Computed values

With DFT-r2SCAN, we obtain for Al on Zn's site next to interstitial H in zinc-blende ZnS (F-43m) (in its lowest form at each charge) (remark: the pair may not be bound; not checked against measurements) a relaxation volume (charge state +2, electron reservoir at the VBM) of 19.0 Å^3, a charge-state +2 relaxation volume, Fermi level pinned to the conduction band edge of 37.8 Å^3, a lower bound over defect orientations of the formation energy change per unit tensile biaxial strain in the (001) plane, charge +2, Fermi level at VBM of -86 meV/%, a biaxial strain coefficient of the defect formation energy ((001) plane, tensile positive), highest value over all orientations, charge state +2, Fermi energy at the valence-band edge of -70 meV/%, a lowest slope of formation energy vs. tensile strain among defect orientations, uniaxial stress along [110], charge +2, Fermi level at the valence band maximum of -58 meV/% and a strain coefficient of the formation energy (tension positive) for uniaxial loading along [110] with free lateral relaxation, most positive over orientations, charge +2, Fermi level at E$_V$ of -30 meV/%. Calculations on interstitial vanadium in α-CaF$_2$ (in the lowest-energy configuration along its migration path) with DFT-r2SCAN (remark: depends on the cell's size; not checked against measurements) yield a relaxation volume (charge state +2, electron reservoir at the VBM) of 20.4 Å^3 and a charge-state +2 relaxation volume, Fermi level pinned to the conduction band edge of 41.9 Å^3. Calculations on a nearest-neighbor Si$_{\mathrm{Hf}}$–Si$_{\mathrm{Hf}}$ pair in m-HfO$_2$ (most favourable atomic arrangement for each defect charge) with DFT-r2SCAN (remark: not checked against measurements) yield a V$_{rel}$ (q = 0) of -1.5 Å^3, a slope of the defect formation energy versus biaxial strain in the (001) plane (tensile positive) for charge state 0 of 174 meV/% and a strain derivative of the defect formation energy under uniaxial tension along [100], charge state 0 of -38 meV/%. With DFT-r2SCAN, we obtain for a nearest-neighbor N$_{\mathrm{O}}$–Cl$_{\mathrm{O}}$ pair in corundum (Al$_2$O$_3$) (most favourable atomic arrangement for each defect charge) (remark: not checked against measurements) a V$_{rel}$ (q = 0) of 14.0 Å^3, a slope of the defect formation energy versus biaxial strain in the (001) plane (tensile positive) for charge state 0 of -351 meV/%, a minimum ∂E$_{form}$/∂ε over orientations, uniaxial tension along [100] with lateral relaxation, charge state 0 of -139 meV/% and a dE_f/dε for uniaxial stress ∥ [100] (ε > 0 in tension, q = 0, max. over orientations) of -107 meV/%. With DFT-HSE06, we obtain for a nearest-neighbor Li$_{\mathrm{Ga}}$–Fe$_{\mathrm{Ga}}$ pair in GaN (most favourable atomic arrangement for each defect charge) (remark: not checked against measurements) a relaxation volume (charge state -1, electron reservoir at the VBM) of 2.0 Å^3, a charge-state -1 relaxation volume, Fermi level pinned to the conduction band edge of -4.1 Å^3, a rate of change of the formation energy with equibiaxial tensile strain in (001), charge -1, Fermi level at the top of the valence band of -31 meV/%, a lowest slope of formation energy vs. tensile strain among defect orientations, uniaxial stress along [100], charge -1, Fermi level at the valence band maximum of -20 meV/% and a strain coefficient of the formation energy (tension positive) for uniaxial loading along [100] with free lateral relaxation, most positive over orientations, charge -1, Fermi level at E$_V$ of -6 meV/%. Calculations on a nearest-neighbor F$_{\mathrm{i}}$–Pt$_{\mathrm{Si}}$ pair in Si (most favourable atomic arrangement for each defect charge) with DFT-r2SCAN yield a V$_{rel}$ (q = 0) of 11.3 Å^3, a lower bound over defect orientations of the formation energy change per unit tensile biaxial strain in the (001) plane, defect charge 0 of -129 meV/%, a maximum dE_f/dε over defect orientations for biaxial tensile strain in the (001) plane, charge state 0 of -2 meV/%, a minimum ∂E$_{form}$/∂ε over orientations, uniaxial tension along [110] with lateral relaxation, charge state 0 of -130 meV/% and a dE_f/dε for uniaxial stress ∥ [110] (ε > 0 in tension, q = 0, max. over orientations) of 9 meV/%. Calculations on a nearest-neighbor C$_{\mathrm{N}}$–Be$_{\mathrm{Al}}$ pair in AlN (most favourable atomic arrangement for each defect charge) with DFT-HSE06 (remark: the pair may not be bound; not checked against measurements) yield a relaxation volume (charge state -2, electron reservoir at the VBM) of 1.0 Å^3, a charge-state -2 relaxation volume, Fermi level pinned to the conduction band edge of -13.0 Å^3, a rate of change of the formation energy with equibiaxial tensile strain in (001), charge -2, Fermi level at the top of the valence band of -256 meV/%, a lowest slope of formation energy vs. tensile strain among defect orientations, uniaxial stress along [100], charge -2, Fermi level at the valence band maximum of -92 meV/% and a strain coefficient of the formation energy (tension positive) for uniaxial loading along [100] with free lateral relaxation, most positive over orientations, charge -2, Fermi level at E$_V$ of -89 meV/%. With DFT-HSE06, we obtain for a nearest-neighbor Zr$_{\mathrm{La}}$–Al$_{\mathrm{La}}$ pair in hexagonal La$_2$O$_3$ (P-3m1, No. 164) (most favourable atomic arrangement for each defect charge) (remark: not checked against measurements) a relaxation volume (charge state -1, electron reservoir at the VBM) of -5.2 Å^3, a charge-state -1 relaxation volume, Fermi level pinned to the conduction band edge of -6.0 Å^3, a rate of change of the formation energy with equibiaxial tensile strain in (001), charge -1, Fermi level at the top of the valence band of 189 meV/%, a lowest slope of formation energy vs. tensile strain among defect orientations, uniaxial stress along [100], charge -1, Fermi level at the valence band maximum of -34 meV/% and a strain coefficient of the formation energy (tension positive) for uniaxial loading along [100] with free lateral relaxation, most positive over orientations, charge -1, Fermi level at E$_V$ of 65 meV/%. Calculations on a nearest-neighbor S$_{\mathrm{P}}$–P$_{\mathrm{In}}$ pair in InP (most favourable atomic arrangement for each defect charge) with DFT-HSE06 yield a relaxation volume (charge state +1, electron reservoir at the VBM) of -6.0 Å^3, a charge-state +1 relaxation volume, Fermi level pinned to the conduction band edge of 8.2 Å^3, a rate of change of the formation energy with equibiaxial tensile strain in (001), charge +1, Fermi level at the top of the valence band of 24 meV/%, a lowest slope of formation energy vs. tensile strain among defect orientations, uniaxial stress along [110], charge +1, Fermi level at the valence band maximum of -47 meV/% and a strain coefficient of the formation energy (tension positive) for uniaxial loading along [110] with free lateral relaxation, most positive over orientations, charge +1, Fermi level at E$_V$ of 71 meV/%. With DFT-r2SCAN, we obtain for diffusion of interstitial carbon in RuTi (Pm-3m, No. 221) (highest saddle point along the three-dimensional migration path, C adjacent to 2 Ti and 2 Ru) (remark: rough, from a coarse k-mesh) a relaxation volume of 10.5 Å^3. Calculations on a nearest-neighbor V$_{\mathrm{O}}$–Ti$_{\mathrm{Mg}}$ pair in MgO (most favourable atomic arrangement for each defect charge) with DD-r2SCAN (remark: not checked against measurements) yield a V$_{rel}$ (q = 0) of 4.7 Å^3. With DFT-HSE06, we obtain for a nearest-neighbor Zn$_{\mathrm{Cu}}$–Zn$_{\mathrm{Cu}}$ pair in cuprite (Cu$_2$O) (most favourable atomic arrangement for each defect charge) (remark: not checked against measurements) a relaxation volume (charge state +1, electron reservoir at the VBM) of 6.3 Å^3 and a charge-state +1 relaxation volume, Fermi level pinned to the conduction band edge of 10.1 Å^3.